| Crystal | Space group | Method | Result |
|---|---|---|---|
| In2Au2Ba | C2/m, No. 12 | DFT (r2SCAN) | Ba-5d N(E_F) per eV per Ba atom 0.63; Au-5d N(E_F) per eV per Au atom 0.083; In-5s N(E_F) per eV per In atom 0.074; In-5p N(E_F) per eV per In atom 0.65 |
| Sn3CrSe6 | R3, No. 146 | r²SCAN+rVV10 | atomic volume 25.5 Å3/atom |
| Ca2YMgO | P4/mmm | DFT (r2SCAN) | imaginary dielectric function ε_2 (interband only) at 3 eV 6.2; imaginary dielectric function ε_2 (interband only) at 5 eV 2.5 |
| Pa2CuLiSe6 | P1, No. 1 | r²SCAN+rVV10 | V_zz(Li) 0.039 ×10²¹ V/m²; Li-site field-gradient asymmetry parameter 0.95; magnitude of the Li quadrupole coupling constant 0.037 MHz; maximum lithium nuclear quadrupole resonance (NQR) frequency 0.021 MHz; V_zz(Cu) 4.86 ×10²¹ V/m²; Cu-site field-gradient asymmetry parameter 0.60 |
| VNi14Pt | P4/mmm | DFT (r2SCAN) | V magnetic moment -1.22 μ_B; Pt magnetic moment 0.25 μ_B |
| TiZr2HfN | P4/mmm, No. 123 | DFT (r2SCAN) | N(E_F) 1.02 per eV per atom |
| Ga3Pd4Ba2Si | P-4m2, No. 115 | DFT (r2SCAN) | number of electrons in occupied 4p states per Ga atom 2.2; mean energy of the filled gallium 4p states measured from the Fermi level -2.58 eV; number of electrons in occupied 3p states per Si atom 2.9; mean energy of the filled silicon 3p states measured from the Fermi level -2.71 eV |
| NiCu5Zn6 | Immm | DFT (r2SCAN) | reflectivity at 450 nm 33 %; reflectivity at 550 nm 73 %; reflectivity at 633 nm 80 %; reflectivity at 650 nm 81 % |